* gaseous GeCl(NEtMe), name: chloro(ethylmethylamido)germanium: ωB97M-V//ωB97X-D3(BJ) (remark: not checked against measurements) adiabatic ionisation energy 8.25 eV